Calculated properties

compound & system & functional & remark & initial-state O 1s core-level binding energy shift relative to the O average in the defect-free film [eV] & O 1s binding energy shift without final-state effects, relative to the same atom in the absence of the defect [eV] \\
\hline
am-InGaZnO$_4$ & O atom (bonded to 2 Ga and 2 Zn; 2.77 Å from the defect) at interstitial H (charge +1; as a hydroxyl; nearest metals Ga at 2.5 Å, Zn at 2.6 Å, Zn at 2.7 Å, In at 2.7 Å and Zn at 3.1 Å) & DFT-r2SCAN & not checked against measurements; a learned potential made the glass; without the cell's charged background, about 0.2 eV higher per unit of positive charge; with the core hole its sign may differ & -0.17 & 0.09 \\